First-principles data

## intermetallic HfMo5 (Cmmm, no. 65), in the unit cell of VMo5
GGA-PBEsol results
bulk modulus: 320 GPa

## CMn2 (C2/m, no. 12), parallel spins
r²SCAN results
remark: doubtful
volume: 10.4 Å³ per atom

## intermetallic Fe4CoPd3 (P4/mmm, no. 123)
r²SCAN results
lattice constant a: 2.738 Å
lattice constant c: 14.04 Å
density: 9.495 g/cm³
mean distance to the nearest neighbour: 2.582 Å

## ZnSiP2 (zinc silicon phosphide) (Pna2_1, no. 33), uniaxial [100] strain of +1.5%
GGA-PBEsol results
onset of strong absorption (10 per μm): 2.547 eV
reflectance at 589 nm: 36.49 %
refractive index at 589 nm: 4.050
extinction coefficient at 589 nm: 0.082
refractive index at 193 nm: 1.432
extinction coefficient at 193 nm: 2.769
experimental value: unstrained ZnSiP2 (I-42d): refractive index = 3.31 (at 600 nm, in the basal plane, 300 K)